Simulation summary

Within r²SCAN+rVV10, F₂NbTe [C2/m, #12] (remark: the magnetic order is undecided) is found to have a largest atomic magnetic moment of 0.07 Bohr magnetons, a magnetization of 0.02 T and an absolute value of the spin polarization at EF of 18 %.
La₃O₃Sb [C2/m, #12] was studied in r²SCANh, where its E_form equals -3.13 eV/atom.
Within r²SCAN+rVV10, BrO₆P₂Pm [P2₁, #4] is found to have a mass per unit volume of 4.12 g cm⁻³ and an energy relative to competing phases of 45 meV atom⁻¹.
phosphoric anhydride [C2/c, #15] was studied in G0W0@r²SCAN, where its minimum over k of Ec(k) − Ev(k) in r2SCAN-based G0W0 equals 9.22 eV and its G₀W₀/r²SCAN gap difference Eg(direct) − Eg(fundamental) equals 0.06 eV.
Within r2SCAN meta-GGA, FeCoAg2 [P4mm] is found to have a mean atomic volume of 14.3 Å3/atom.
Within r2SCAN meta-GGA, CrH₆K₂Li [P-3m1, #164] is found to have a mean atomic volume of 14.0 Å3/atom.
Within PBEsol+DMFT at 600 K with a fixed double counting, Al₆CrFeHf₃Zr [Pm, #6] is found to have a relative DMFT spectral weight of the magnetic ions at the poorer gap edge (taken as 0 for no gap or a gap set by a wide band) of 0.00 %.
The (01-12) face of dicobalt trioxide [R-3c, #167] (nonmagnetic calculation) was studied in r2SCAN meta-GGA, where its E_vac − E_VBM equals 5.61 eV.